{"compound": "w-Al0.67Sc0.33N:Ga with Ga at 16.7% of cation sites", "system": "(0001) layer biaxially strained by -2%, one quasi-random Al24Sc16Ga8N48 structure, one polar domain", "method": "r²SCAN+rVV10", "remark": "not checked against measurements", "stiffness tensor element c11 [GPa]": 323, "stiffness tensor element c12 [GPa]": 163, "stiffness tensor element c13 [GPa]": 137, "stiffness tensor element c33 [GPa]": 271, "stiffness tensor element c44 [GPa]": 82}
{"compound": "polar orthorhombic ZrO2 (space group 29) with cation-site La at 12.5% and compensating O vacancies on 3.12% of the O sublattice", "system": "biaxially strained (0%) (111) film, one Zr28La4O62 special quasi-random supercell, monodomain state, direction 1 the long axis and direction 3 the polar axis, with P measured from fluorite", "method": "r2SCAN meta-GGA", "remark": "not checked against measurements; the polar phase is strongly distorted", "stiffness tensor element c11 [GPa]": 277, "stiffness tensor element c22 [GPa]": 364, "stiffness tensor element c33 [GPa]": 352, "stiffness tensor element c23 [GPa]": 128, "stiffness tensor element c13 [GPa]": 88, "stiffness tensor element c12 [GPa]": 111}
{"compound": "polar orthorhombic (Pca21) ZrO2 with La on 12.5% of the cation sites, Ce on 6.25% of the cation sites and compensating vacancies on 3.12% of the O sites", "system": "stress-free, one quasi-random Zr26La4Ce2O62 cell, single domain, axis 1 the long one and 3 along the polarization as counted from fluorite", "method": "DFT (PBEsol)", "remark": "not checked against measurements; the polar phase is strongly distorted", "stiffness tensor element c11 [GPa]": 311, "stiffness tensor element c22 [GPa]": 355, "stiffness tensor element c33 [GPa]": 353, "stiffness tensor element c23 [GPa]": 133, "stiffness tensor element c13 [GPa]": 113, "stiffness tensor element c12 [GPa]": 125}
{"compound": "polar orthorhombic (Pca21) ZrO2 with Fe on 18.8% of the cation sites and compensating vacancies on 4.69% of the O sites", "system": "stress-free, one quasi-random Zr26Fe6O61 cell, single domain, axis 1 the long one and 3 along the polarization as counted from fluorite", "method": "r2SCAN meta-GGA", "remark": "not checked against measurements", "stiffness tensor element c11 [GPa]": 235, "stiffness tensor element c22 [GPa]": 319, "stiffness tensor element c33 [GPa]": 317, "stiffness tensor element c23 [GPa]": 94, "stiffness tensor element c13 [GPa]": 57, "stiffness tensor element c12 [GPa]": 89}
{"compound": "w-GaN:In with In at 33.3% of cation sites", "system": "(0001) layer biaxially strained by +1%, one quasi-random Ga32In16N48 structure, one polar domain", "method": "DFT-LDA", "remark": "not checked against measurements", "stiffness tensor element c11 [GPa]": 293, "stiffness tensor element c12 [GPa]": 116, "stiffness tensor element c13 [GPa]": 97, "stiffness tensor element c33 [GPa]": 316, "stiffness tensor element c44 [GPa]": 78}
{"compound": "polar orthorhombic HfO2 (space group 29) with cation-site Cr at 12.5% and compensating O vacancies on 3.12% of the O sublattice", "system": "no applied stress, random alloy modelled by one Hf28Cr4O62 SQS, single-domain, axis convention: 1 the longest axis, 3 parallel to P on the fluorite-referenced branch", "method": "r²SCAN+rVV10", "remark": "not checked against measurements", "stiffness tensor element c11 [GPa]": 370, "stiffness tensor element c22 [GPa]": 386, "stiffness tensor element c33 [GPa]": 394, "stiffness tensor element c23 [GPa]": 136, "stiffness tensor element c13 [GPa]": 117, "stiffness tensor element c12 [GPa]": 149}
{"compound": "wurtzite GaN with 16.7% Mg and 16.7% Hf on the cation sublattice", "system": "cell and ions relaxed to zero stress, one Ga32Mg8Hf8N48 SQS cell, single ferroelectric domain", "method": "r²SCAN+rVV10", "remark": "not checked against measurements", "stiffness tensor element c11 [GPa]": 288, "stiffness tensor element c12 [GPa]": 133, "stiffness tensor element c13 [GPa]": 113, "stiffness tensor element c33 [GPa]": 253, "stiffness tensor element c44 [GPa]": 79}
{"compound": "Ce-substituted Pca2₁ HfO2, 3.12% of cation sites", "system": "no applied stress, random alloy modelled by one Hf31CeO64 SQS, single-domain, axis convention: 1 the longest axis, 3 parallel to P on the fluorite-referenced branch", "method": "DFT (PBEsol)", "remark": "not checked against measurements", "stiffness tensor element c11 [GPa]": 386, "stiffness tensor element c22 [GPa]": 396, "stiffness tensor element c33 [GPa]": 385, "stiffness tensor element c23 [GPa]": 132, "stiffness tensor element c13 [GPa]": 119, "stiffness tensor element c12 [GPa]": 153}
{"compound": "polar orthorhombic ZrO2 (space group 29) with cation-site Gd at 18.8% and compensating O vacancies on 4.69% of the O sublattice", "system": "no applied stress, random alloy modelled by one Zr26Gd6O61 SQS, single-domain, axis convention: 1 the longest axis, 3 parallel to P on the fluorite-referenced branch", "method": "DFT-LDA", "remark": "not checked against measurements; the polar phase is strongly distorted; a more distorted form of the stress-free polar phase is lower; linear only in small strains", "stiffness tensor element c11 [GPa]": 296, "stiffness tensor element c22 [GPa]": 384, "stiffness tensor element c33 [GPa]": 378, "stiffness tensor element c23 [GPa]": 141, "stiffness tensor element c13 [GPa]": 108, "stiffness tensor element c12 [GPa]": 131}
{"compound": "polar orthorhombic (Pca21) ZrO2 with Y on 12.5% of the cation sites and compensating vacancies on 3.12% of the O sites, with the dopants filling adjacent cation planes in turn, normal to the polar phase's c axis", "system": "stress-free, Zr28Y4O62 cell, single domain, axis 1 the long one and 3 along the polarization as counted from fluorite", "method": "r²SCAN+rVV10", "remark": "not checked against measurements; the polar phase is strongly distorted", "stiffness tensor element c11 [GPa]": 318, "stiffness tensor element c22 [GPa]": 408, "stiffness tensor element c33 [GPa]": 402, "stiffness tensor element c23 [GPa]": 137, "stiffness tensor element c13 [GPa]": 97, "stiffness tensor element c12 [GPa]": 131}
{"compound": "w-Al0.67Sc0.33N:Y with Y at 16.7% of cation sites", "system": "(0001) layer biaxially strained by +1%, one quasi-random Al24Sc16Y8N48 structure, one polar domain", "method": "r²SCAN+rVV10", "remark": "not checked against measurements", "stiffness tensor element c11 [GPa]": 251, "stiffness tensor element c12 [GPa]": 147, "stiffness tensor element c13 [GPa]": 127, "stiffness tensor element c33 [GPa]": 156, "stiffness tensor element c44 [GPa]": 103}
{"compound": "wurtzite GaN with Gd on 16.7% of the cation sites", "system": "(0001) film at +3% biaxial strain, one quasi-random Ga40Gd8N48 cell, single domain", "method": "DFT (PBEsol)", "remark": "not checked against measurements", "stiffness tensor element c11 [GPa]": 237, "stiffness tensor element c12 [GPa]": 94, "stiffness tensor element c13 [GPa]": 94, "stiffness tensor element c33 [GPa]": 237, "stiffness tensor element c44 [GPa]": 79}
{"compound": "polar orthorhombic (Pca21) ZrO2 with Gd on 6.25% of the cation sites and Ta on 6.25% of the cation sites", "system": "stress-free, one quasi-random Zr28Gd2Ta2O64 cell, single domain, axis 1 the long one and 3 along the polarization as counted from fluorite", "method": "r²SCAN+rVV10", "remark": "not checked against measurements", "stiffness tensor element c11 [GPa]": 361, "stiffness tensor element c22 [GPa]": 380, "stiffness tensor element c33 [GPa]": 362, "stiffness tensor element c23 [GPa]": 124, "stiffness tensor element c13 [GPa]": 108, "stiffness tensor element c12 [GPa]": 142}
{"compound": "polar orthorhombic HfO2 (space group Pca2_1) with 6.25% of the cations replaced by La and 6.25% by Ta", "system": "no applied stress, random alloy modelled by one Hf28La2Ta2O64 SQS, single-domain, axis convention: 1 the longest axis, 3 parallel to P on the fluorite-referenced branch", "method": "DFT (PBEsol)", "remark": "not checked against measurements", "stiffness tensor element c11 [GPa]": 357, "stiffness tensor element c22 [GPa]": 384, "stiffness tensor element c33 [GPa]": 366, "stiffness tensor element c23 [GPa]": 132, "stiffness tensor element c13 [GPa]": 113, "stiffness tensor element c12 [GPa]": 146}
{"compound": "w-Ga0.75Sc0.25N:Lu with Lu at 4.17% of cation sites", "system": "cell and ions relaxed to zero stress, one Ga34Sc12Lu2N48 SQS cell, single ferroelectric domain", "method": "r2SCAN meta-GGA", "remark": "not checked against measurements", "stiffness tensor element c11 [GPa]": 288, "stiffness tensor element c12 [GPa]": 137, "stiffness tensor element c13 [GPa]": 118, "stiffness tensor element c33 [GPa]": 250, "stiffness tensor element c44 [GPa]": 78}
{"compound": "wz-Al0.75Sc0.25N with Zr and compensating vacancies on 12.5% and 4.17% of the cation lattice sites, respectively", "system": "cell and ions relaxed to zero stress, one Al28Sc12Zr6N48 SQS cell, single ferroelectric domain", "method": "DFT-LDA", "remark": "not checked against measurements", "stiffness tensor element c11 [GPa]": 279, "stiffness tensor element c12 [GPa]": 166, "stiffness tensor element c13 [GPa]": 132, "stiffness tensor element c33 [GPa]": 179, "stiffness tensor element c44 [GPa]": 108}
{"compound": "wurtzite Al0.75Sc0.25N with Lu on 12.5% of the cation sites", "system": "stress-free, one quasi-random Al30Sc12Lu6N48 cell, single domain", "method": "DFT-LDA", "remark": "not checked against measurements", "stiffness tensor element c11 [GPa]": 290, "stiffness tensor element c12 [GPa]": 159, "stiffness tensor element c13 [GPa]": 139, "stiffness tensor element c33 [GPa]": 183, "stiffness tensor element c44 [GPa]": 101}
{"compound": "ZrO2 (polar orthorhombic, Pca2_1) co-doped with Y on 3.12% and Sc on 3.12% of cation sites, with charge-compensating vacancies on 1.56% of the O sublattice", "system": "no applied stress, random alloy modelled by one Zr30YScO63 SQS, single-domain, axis convention: 1 the longest axis, 3 parallel to P on the fluorite-referenced branch", "method": "r²SCAN+rVV10", "remark": "not checked against measurements", "stiffness tensor element c11 [GPa]": 361, "stiffness tensor element c22 [GPa]": 377, "stiffness tensor element c33 [GPa]": 373, "stiffness tensor element c23 [GPa]": 127, "stiffness tensor element c13 [GPa]": 112, "stiffness tensor element c12 [GPa]": 145}
{"compound": "wurtzite GaN with 4.17% Ca and 4.17% Ti on the cation sublattice", "system": "cell and ions relaxed to zero stress, one Ga44Ca2Ti2N48 SQS cell, single ferroelectric domain", "method": "DFT (PBEsol)", "remark": "not checked against measurements", "stiffness tensor element c11 [GPa]": 315, "stiffness tensor element c12 [GPa]": 128, "stiffness tensor element c13 [GPa]": 100, "stiffness tensor element c33 [GPa]": 335, "stiffness tensor element c44 [GPa]": 83}
{"compound": "polar orthorhombic (Pca21) Hf0.5Zr0.5O2 with Ge on 3.12% of the cation sites and uncompensated vacancies on 3.12% of the O sites", "system": "stress-free, one quasi-random Zr16Hf15GeO62 cell, single domain, axis 1 the long one and 3 along the polarization as counted from fluorite", "method": "HSE06 hybrid DFT", "remark": "not checked against measurements", "stiffness tensor element c11 [GPa]": 336, "stiffness tensor element c22 [GPa]": 375, "stiffness tensor element c33 [GPa]": 367, "stiffness tensor element c23 [GPa]": 122, "stiffness tensor element c13 [GPa]": 98, "stiffness tensor element c12 [GPa]": 130}
{"compound": "polar orthorhombic HfO2 (space group 29) with cation-site Y at 6.25% and compensating O vacancies on 1.56% of the O sublattice", "system": "biaxially strained (+2%) (001) film, one Hf30Y2O63 special quasi-random supercell, monodomain state, direction 1 the long axis and direction 3 the polar axis, with P measured from fluorite", "method": "DFT-LDA", "remark": "not checked against measurements", "stiffness tensor element c11 [GPa]": 317, "stiffness tensor element c22 [GPa]": 376, "stiffness tensor element c33 [GPa]": 354, "stiffness tensor element c23 [GPa]": 117, "stiffness tensor element c13 [GPa]": 100, "stiffness tensor element c12 [GPa]": 109}
{"compound": "Sn-substituted Pca2₁ Hf0.5Zr0.5O2, 18.8% of cation sites", "system": "no applied stress, random alloy modelled by one Hf13Zr13Sn6O64 SQS, single-domain, axis convention: 1 the longest axis, 3 parallel to P on the fluorite-referenced branch", "method": "r²SCAN+rVV10", "remark": "not checked against measurements", "stiffness tensor element c11 [GPa]": 233, "stiffness tensor element c22 [GPa]": 373, "stiffness tensor element c33 [GPa]": 351, "stiffness tensor element c23 [GPa]": 105, "stiffness tensor element c13 [GPa]": 33, "stiffness tensor element c12 [GPa]": 89}
{"compound": "polar orthorhombic (Pca21) ZrO2 with Sr on 3.12% of the cation sites and compensating vacancies on 1.56% of the O sites", "system": "(001) film at +2% biaxial strain, one quasi-random Zr31SrO63 cell, single domain, axis 1 the long one and 3 along the polarization as counted from fluorite", "method": "r2SCAN meta-GGA", "remark": "not checked against measurements", "stiffness tensor element c11 [GPa]": 199, "stiffness tensor element c22 [GPa]": 333, "stiffness tensor element c33 [GPa]": 331, "stiffness tensor element c23 [GPa]": 101, "stiffness tensor element c13 [GPa]": 56, "stiffness tensor element c12 [GPa]": 53}
{"compound": "wurtzite GaN with Be on 8.33% of the cation sites and Ti on 8.33% of the cation sites", "system": "stress-free, one quasi-random Ga40Be4Ti4N48 cell, single domain", "method": "r2SCAN meta-GGA", "remark": "not checked against measurements", "stiffness tensor element c11 [GPa]": 344, "stiffness tensor element c12 [GPa]": 131, "stiffness tensor element c13 [GPa]": 102, "stiffness tensor element c33 [GPa]": 365, "stiffness tensor element c44 [GPa]": 92}